DFT results

## Ni3GaTe2 (P63/mmc)
a sum over the Fermi surface (r2SCAN on LDA's structure, without spin-orbit coupling) results
resistivity times mean free path, along the worst axis: 51.2 10⁻¹⁶ Ω m²
spin polarisation of the current, negative for the minority spin: 0.0 %